DFT results

complex of one oxygen vacancy and 2 hydrogen atoms near the a-Al₂O₃/a-InGa₃Zn₂O₈ interface, within non-crystalline Al₂O₃, 1.2 Å from interface no. 1; DFT-HSE06 (remark: one site in one model; includes a wider rearrangement of the stack; not checked against measurements); passivation energy gain relative to 2 free H atoms (positive = bound), for charge +1 both with and without the added atoms 4.12 eV; passivation energy gain relative to 2 free H atoms (positive = bound), for charge 0 both with and without the added atoms 4.08 eV
complex of one oxygen vacancy and 2 hydrogen atoms near the a-HfO₂/a-InGaZnO₄ interface, within non-crystalline InGaZnO₄, 6.3 Å from interface no. 1; HISS (remark: one site in one model; a nearby site is lower; a lower state of another sort isn't counted; a lower structure may be missing; the passivant doesn't stay bonded at the defect; includes a wider rearrangement of the stack; not checked against measurements); passivation energy gain relative to 2 free H atoms (positive = bound), for charge +2 both with and without the added atoms 6.01 eV; −ΔE for the capture of 2 free H atoms, E_F at the VBM of a-InGaZnO₄ 11.85 eV; passivation energy gain relative to 2 free H atoms (positive = bound), for a midgap Fermi level in a-InGaZnO₄ 8.30 eV
complex of one oxygen vacancy and 2 hydrogen atoms near the a-HfO₂/a-InGaZn₄O₇ interface, within non-crystalline InGaZn₄O₇, 1.8 Å from interface no. 1; DFT-r2SCAN (remark: one site in one model; a lower structure may be missing; its depth differs with its charge; not checked against measurements); passivation energy gain relative to 2 free H atoms (positive = bound), for charge +2 both with and without the added atoms 4.94 eV
single oxygen vacancy with 2 extra H near the amorphous SiO₂/amorphous InGaZnO₄ heterointerface (model 2), within non-crystalline InGaZnO₄, 1.3 Å from interface no. 2; HISS (remark: one site in one model; a lower structure may be missing; not checked against measurements); passivation energy gain relative to 2 free H atoms (positive = bound), for charge +2 both with and without the added atoms 5.73 eV
complex of one oxygen vacancy and 2 hydrogen atoms near the a-Al₂O₃/a-InGaZnO₄ interface, within non-crystalline InGaZnO₄, 6.6 Å from interface no. 2; DFT-HSE06 (remark: one site in one model; a lower structure may be missing; the passivant doesn't stay bonded at the defect; a nearby site is lower; a lower state of another sort isn't counted; an unsure charge correction; not checked against measurements); −ΔE for the capture of 2 free H atoms, E_F at the VBM of a-InGaZnO₄ 10.73 eV; passivation energy gain relative to 2 free H atoms (positive = bound), for a midgap Fermi level in a-InGaZnO₄ 8.10 eV
an O vacancy with added 2 H near the interface of amorphous Al2O3 on amorphous InGaZn4O7, 0.2 Å into the amorphous Al2O3 from interface 1; HISS (remark: one site in one model; a nearby site is lower; a lower state of another sort isn't counted; a lower structure may be missing; the passivant doesn't stay bonded at the defect; not checked against measurements); −ΔE for the capture of 2 free H atoms, E_F at the VBM of a-InGaZn₄O₇ 9.64 eV; passivation energy gain relative to 2 free H atoms (positive = bound), for a midgap Fermi level in a-InGaZn₄O₇ 6.25 eV
complex of one oxygen vacancy and 2 hydrogen atoms near the a-Al₂O₃/a-In₃GaZn₂O₈ interface, within non-crystalline In₃GaZn₂O₈, 2.6 Å from interface no. 1; DFT-HSE06 (remark: one site in one model; the passivant doesn't stay bonded at the defect; includes a wider rearrangement of the stack; not checked against measurements); binding energy of 2 H relative to free atoms (positive = bound), with the Fermi level at the conduction band minimum of amorphous In₃GaZn₂O₈ 5.54 eV
complex of one oxygen vacancy and 2 hydrogen atoms near the a-HfO₂/a-InGa₃Zn₂O₈ interface, within non-crystalline InGa₃Zn₂O₈, 6.3 Å from interface no. 1; HISS (remark: one site in one model; a nearby site is lower; a lower state of another sort isn't counted; a lower structure may be missing; the passivant doesn't stay bonded at the defect; not checked against measurements); passivation energy gain relative to 2 free H atoms (positive = bound), for charge +2 both with and without the added atoms 6.81 eV
O vacancy with added 2 H near the interface of nitrided SiO2 on the polar faces of 4H-SiC, 0.9 Å into the amorphous SiO2 from interface 1, the Si face, (0001), of 4H-SiC against nitrided SiO2; DFT-HSE06 (remark: one site in one model; not checked against measurements); passivation energy gain relative to 2 free H atoms (positive = bound), for charge +2 both with and without the added atoms 6.42 eV; passivation energy gain relative to 2 free H atoms (positive = bound), for charge +1 both with and without the added atoms 5.29 eV; passivation energy gain relative to 2 free H atoms (positive = bound), for charge 0 both with and without the added atoms 5.66 eV; binding energy (positive if bound) relative to 2 free H atoms (Fermi level at the VBM of 4H-SiC) 6.42 eV; binding energy (positive if bound) relative to 2 free H atoms (Fermi level at mid-gap of 4H-SiC) 5.66 eV; binding energy (positive if bound) relative to 2 free H atoms (Fermi level at the CBM of 4H-SiC) 5.66 eV